Within DFT (PBEsol), CoNiAl2 in P4/mmm is found to have a lowest zone-centre optic mode frequency (negative when imaginary) of 186.5 cm⁻¹.
Within PET-OMat-S (machine-learned potential), MgMnPt$_2$ in Pmmm, orthorhombic (uniaxially strained by +0.75% along [110]) is found to have a volume per atom of 15.5 Å³ per atom.
ZrSe$_2$ in P2$_1$/m, monoclinic was studied in DFT (PBEsol), where its lowest zone-centre optic mode frequency (negative when imaginary) equals 78.33 cm⁻¹, its direction-averaged lattice contribution to the thermal conductivity at 300 K equals 5.426 W/(m·K) and its directionally averaged lattice thermal conductivity at 300 K without isotope scattering equals 5.534 W/(m·K).
Within r2SCAN+rVV10, TiFeIrIn in F$\bar{4}$3m, cubic is found to have a volume per atom of 14.6 Å³ per atom.
AgMnCdAlO$_4$ in I$\bar{4}$, tetragonal was studied in DFT (r2SCAN), where its crystallographic density D$_x$ equals 5.608 g/cm³, its average nearest-neighbour interatomic distance equals 1.931 Å, its length of lattice vector a equals 5.024 Å, its c-axis length equals 8.592 Å, its mean interatomic distance between cadmium and its 4 nearest neighbouring atoms equals 2.206 Å and its mean interatomic distance between manganese and its 4 nearest neighbouring atoms equals 2.042 Å.
InB$_3$P$_2$As$_2$ in Amm2, orthorhombic was studied in HSE12s (remark: doubtful), where its theoretical minimum vertical band gap equals 0.498 eV.
BaPbTe$_2$ in R$\bar{3}$m, rhombohedral was studied in DFT (r2SCAN), where its crystallographic density D$_x$ equals 6.315 g/cm³, its average nearest-neighbour interatomic distance equals 3.365 Å, its length of lattice vector a equals 4.813 Å, its c-axis length equals 23.59 Å and its Ba-site bond length averaged over the 6 nearest neighbours equals 3.486 Å.
Within hybrid DFT (HSE06), RbAuSeO2 in C2/c is found to have a theoretical bandgap energy of 2.29 eV.